{"compound": "NaTeO₃", "space_group": "R3", "method": "r2SCAN+rVV10", "formation energy [eV/atom]": -1.4}